Sb2Ge2O7 (space group C2/m) | HSE06 | theoretical band gap: 2.78 eV
Cu2GeTe3 (space group Imm2) | HSE12s | theoretical band gap: 0.00 eV
In$_2$S$_4$Se (space group #12) | rev-vdW-DF2 | theoretical band gap: 0.82 eV
Mg8Ni5PdCu2 (space group P2/m) | HSE06 | theoretical band gap: 0.00 eV
ZrIn2Ga (space group I4/mmm), (100) surface, 8.2 Å film | HSE06 | theoretical band gap: 0.00 eV
Cr2Rh3Pt4 (space group C2/m), (001) surface, 22.9 Å film | r²SCAN (remark: not the ground state; doubtful) | theoretical band gap: 0.00 eV
AgCoCu$_2$(11$\bar{2}$0) (space group #160), 7.8 Å film | r²SCAN | theoretical band gap: 0.00 eV
NiCu (space group I41/amd), (001) surface, 5.2 Å film | HSE06 | theoretical band gap: 0.00 eV
rubidium hexafluoroscandate (space group #225) | HSE06 | theoretical band gap: 8.17 eV
CoCuInBi (space group Pmc21), (110) surface, 9.7 Å film | BEEF-vdW | theoretical band gap: 0.00 eV
Ni6SnTe2 (space group I4mm), (100) surface, 7.5 Å film | HSE06 | theoretical band gap: 0.00 eV
CHf$_3$N$_2$Nb (space group #44) | HSE06 | theoretical band gap: 0.00 eV
SbScTe(100) (space group #62), 15.0 Å film | HSE06 | theoretical band gap: 0.00 eV
ullmannite-type BiIrSe | LDA | theoretical band gap: 0.57 eV
Mn$_3$Ni(10$\bar{1}$0) (space group #194), 8.5 Å film | r²SCAN | theoretical band gap: 0.00 eV
Ti2CuH2 (space group I4/mmm) | HSE06 | theoretical band gap: 0.00 eV
Au$_4$CuGa$_2$(110) (space group #55), 10.9 Å film | HSE06 | theoretical band gap: 0.00 eV
CuPt$_2$, (001)-oriented film, about 11 Å thick, with Al for the outermost Pt | HSE06 | theoretical band gap: 0.00 eV
Ag$_3$CuO$_4$ (space group #69) | r²SCAN | theoretical band gap: 0.00 eV
BiGaSe3 (space group P21/m), (010) surface, 15.6 Å film | LDA (remark: doubtful: the cells may differ in a second way, such as a distortion that only some of them made, so their differences needn't come from the stated change) | theoretical band gap: 0.85 eV
Br$_4$Cl$_2$PdRb$_2$(101) (space group #139), 17.6 Å film | HSE06 | theoretical band gap: 1.72 eV
manganese aluminum(110) (space group #221), 14.4 Å film | HSE06 | theoretical band gap: 0.00 eV
Al$_2$IrSc(001) (space group #63), 3.5 Å film | HSE06 | theoretical band gap: 0.00 eV
BaGaPdSr(11$\bar{2}$0) (space group #160), 8.9 Å film | GGA-PBEsol | theoretical band gap: 0.00 eV